Computed values

Q: What does r2SCAN+rVV10 give for a (001)-oriented Li4Ge5O12 surface [P-1, triclinic] (remark: about 1.5 eV less on a face of like energy)?
A: The semilocal electron affinity is 4.03 eV and the semilocal ionisation energy is 7.92 eV.